Calculated properties

Within r²SCAN-D4//ωB97X-D3(BJ), the gas-phase dissociative ionization e⁻ + GeH3(NHMe) → GeH2(NHMe) + H⁺ + 2 e⁻ (remark: not checked against measurements) is found to have a thermochemical threshold energy at 0 K of 16.83 eV. Within CCSD(T)//ωB97X-D3(BJ), the gas-phase dissociative ionization e⁻ + CoCp → Co⁺ + Cp + 2 e⁻ (remark: not checked against measurements; a large triples correction) is found to have a thermochemical threshold energy at 0 K of 10.88 eV.